DFT results

LAK on r²SCAN geometries predicts that an In atom (bonded to 5 O and 1 H; to 6 O without the defect; 1.79 Å from the defect) at an O vacancy holding one H (charge -1; as H on metal; the missing O was bonded to 2 In and 2 Ga; nearest metals In at 2.0 Å, In at 2.3 Å, Ga at 2.3 Å, Ga at 2.3 Å and In at 2.9 Å) in a-In–Ga–Zn–O with cation ratio In:Ga:Zn = 3:2:1 (remark: such values missed their lab check, which had only other elements; a learned potential made the glass; it may ionize in a larger cell; metals trap two of the electrons, and in HSE06 such forms are almost never as stable as charge +1) has a quadrupole coupling C_Q of ¹¹⁵In of -160 MHz.

HSE06 hybrid DFT predicts that Cr_Cd in cubic CdS (F4̄3m) has a distance from the Cr atom to its nearest neighbour, S (charge +2) of 2.23 Å, a displacement of the Cr atom from the lattice site (charge +2) of 0.03 Å, a distance from the Cr atom to its nearest neighbour, S (charge +1) of 2.33 Å, a displacement of the Cr atom from the lattice site (charge +1) of 0.08 Å, a distance from the Cr atom to its nearest neighbour, S (charge 0) of 2.42 Å and a displacement of the Cr atom from the lattice site (charge 0) of 0.04 Å.

r²SCAN on HSE06 geometries predicts that a vacancy of La next to a vacancy of O in hexagonal La2O3 (P-3m1) (charge -2, spin 1/2, on the O site with 4 La at a mean 2.39 Å, about Cs symmetry, nucleus: O with 6 La at 2.65 to 2.88 Å, 5.11 Å from the atom with the most spin) (remark: in a test radical the isotropic part was over 25% off the all-electron value) has an isotropic ¹⁷O hyperfine coupling a of -3.26 MHz and an axial ¹⁷O hyperfine coupling b (A∥ = a + 2b) of -1.35 MHz.

r²SCAN ΔSCF on r²SCAN+rVV10 geometries gives a surface Zn atom (bonded to 4 O; 1.3 Å below the adsorbate-free surface's top heavy atom; one of 2 alike) beside intact adsorbed acetic acid on hydroxylated (0001) surface of wurtzite ZnO with 5.6 bridging OH groups per nm² (coverage 0.92 per nm²) (remark: the slab has an unscreened polarization field; the slab's own field lowers the top's lines by roughly 0.2 eV against the substrate's; its calibration, in a metal, may not carry over; at best metastable, as a reacted form is lower; a bond of the surface opens) a core-level Zn 2p3/2 binding energy (from the vacuum level of the adsorbate-free surface, calibrated to one measured line) of 1024.48 eV.

r²SCAN-D4/SMD//B3LYP-D4 with 12 explicit outer waters predicts that Cl⁻ binding to [Ti(H₂O)₆]³⁺ in water to give [TiCl(H₂O)₅]²⁺ and H₂O (remark: the same calculation in ωB97M-V/SMD missed its lab check; the method's mean absolute error on like measurements is 1.9 log units) has a log10 of the binding constant at 25 °C of -3.0.

DD-r²SCAN predicts that Li on Hf's site in monoclinic HfO2 (P21/c) (net spin 2 μB at charge +1 and 1 μB at charge 0) (remark: the same atoms are lower as another defect) has a transition level above valence band (+1/0) of 1.10 eV and a transition level below conduction band (+1/0) of 5.48 eV.

r2SCAN meta-GGA predicts that hydrogen interstitial (H_i) in amorphous InGaZnO₄ (charge -1, with H bonded to Zn at 1.72 Å, Zn at 1.82 Å, and 2.49 Å from the nearest O) (remark: a learned potential made the glass; this method's wavenumbers just missed their lab check) has a highest harmonic wavenumber of H of 1237 cm-1 and a Bader charge of H of -0.45 e.

r2SCAN meta-GGA gives a Zn atom (bonded to 4 O at 1.91 to 2.12 Å) in a-In–Ga–Zn–O with cation ratio In:Ga:Zn = 3:1:1 (defect-free, quenched sample 4) (remark: such values missed their lab check; a learned potential made the glass) a quadrupole coupling C_Q of ⁶⁷Zn of 25.1 MHz and a field-gradient asymmetry η of 0.38.